WC gives Cd1 Sb2 Si1 (space group P4/mmm) (remark: doubtful) a mean carrier speed at the Fermi energy of 9.291 10⁵ m/s.
DFT (LDA) predicts that La3Sc (space group Imm2) (-1.2% uniaxial strain along [010]) has a mean carrier speed at the Fermi energy of 1.943 10⁵ m/s.